Q: What does PBEsol ΔSCF on r2SCAN geometries give for a Cu interstitial adjacent to Sn at a substitutional site in Si (charge +1, atom: Sn with 4 Si at 2.53 to 2.59 Å and 1 Cu at 2.77 Å, part of the defect) (remark: such values missed their lab check, which had only other elements; one k-point can split like atoms by about 0.3 eV)?
A: The Sn 3d binding energy minus that of tin substituting for silicon in charge state 0 is 0.41 eV.

Task: estimate the r2SCAN ΔSCF result for a F interstitial adjacent to Sn at the Si position in alpha-quartz SiO2 (charge -1, atom: Sn with 4 O at 1.95 to 1.99 Å and 1 F at 1.99 Å, part of the defect) (remark: such values missed their lab check, which had only other elements).
Answer: Sn 3d binding energy minus that of tin substituting for silicon in charge state 0 -1.67 eV, initial-state term of ΔE_B(Sn 3d) (reference: Sn on the Si site, defect charge 0) -1.69 eV and final-state screening term in ΔE_B(Sn 3d) relative to Sn_Si(q = 0) 0.02 eV

Q: What does HSE06 ΔSCF on r2SCAN geometries give for F on O's site next to a vacancy of O in rutile SnO2 in P42/mnm (charge +1, atom: Sn with 4 O at 2.04 to 2.11 Å and 1 F at 2.27 Å, 1.9 Å from the defect) (remark: such values missed their lab check, which had only other elements)?
A: The Sn 3d XPS chemical shift relative to the defect-free host is 0.08 eV.

Task: estimate the PBEsol ΔSCF on r2SCAN geometries result for the N vacancy adjacent to Sn at the Ga position in GaN (charge +2, atom: Sn with 3 N at 2.10 to 2.11 Å, part of the defect) (remark: such values missed their lab check, which had only other elements).
Answer: Sn 3d binding energy minus that of tin substituting for gallium in charge state +1 -0.02 eV